| crystal | space group | system | functional | remark | change in relaxed cleavage energy per molybdenum atom (energy of segregation from the crystal to the cleaved surface, negative means embrittlement) [eV] | relaxed (W_sep − W_sep,pure)/W_sep,pure [%] |
|---|---|---|---|---|---|---|
| Ir | Fm-3m | cleavage through a sheet of Mo on Ir sites in the (111) plane, 3.91 Mo per nm² or 1 per 4 primitive cells of the plane, neutral cell, cut between atomic planes 2.22 Å apart | r2SCAN+rVV10 on r2SCAN geometries | the same calculation in r2SCAN missed its lab check | 0.32 | 3.4 |